Computed values

MgCu2SnSe4 in C2/m by PET-OMAD-S (machine-learned potential) (remark: doubtful: it relaxed to a cell whose proportions differ from the given one's by over 8%) => formation energy per atom -0.4 eV atom⁻¹
NbRuSr2O6 in I4/m, tetragonal by SevenNet-l3i5 (machine-learned potential) => formation energy per atom -2.4 eV atom⁻¹
BiLiCs2Br6 in P4/mmm, tetragonal by PBEsol => formation energy per atom -1.4 eV atom⁻¹
Sn6S3Se2Te in P4/mmm, tetragonal by PBEsol (remark: doubtful: it includes the strain energy of another functional's geometry) => formation energy per atom -0.4 eV atom⁻¹
NbHfSr2O6 in P4/mmm, tetragonal by PBEsol => formation energy per atom -3.2 eV atom⁻¹
ordered Hf0.5Ti0.5C in R-3m, rhombohedral by PW91 => formation energy per atom -1.0 eV atom⁻¹
NiSb in Fm-3m by MACE-MPA-0 (machine-learned potential) => formation energy per atom 0.0 eV atom⁻¹; vs lab value: NiSb (P63/mmc): formation enthalpy -68 kJ/mol
MgZnO2 in P4/mmm by PBEsol => formation energy per atom -1.6 eV atom⁻¹
LiY6Al in P-6m2, hexagonal by PET-MAD-S 1.6 (machine-learned potential) => formation energy per atom 0.0 eV atom⁻¹
CuCaP in P63/mmc, hexagonal by PET-OMAD-S (machine-learned potential) => formation energy per atom -0.9 eV atom⁻¹
LiRbSO in P3m1, trigonal by PBE => formation energy per atom -1.0 eV atom⁻¹
HgCd3S2Se2 in P3m1, trigonal by SCAN (remark: doubtful: it includes the strain energy of another functional's geometry) => formation energy per atom -0.6 eV atom⁻¹